- PbSnSTe (R3m), (11-20) surface, 8.6 Å film: HSE06 theoretical electronic band gap 1.30 eV
- Mo4Re (C2/m), (100) surface, 12.7 Å film: optB88-vdW theoretical electronic band gap 0.00 eV
- manganous sulfide, (001)-oriented slab, around 12 angstroms thick, outermost manganese swapped out for cadmium: PBE theoretical electronic band gap 0.00 eV
- PbSnTe2 (P4/mmm), (110) surface plane, d_slab = 16.2 Å: PW91 theoretical electronic band gap 0.37 eV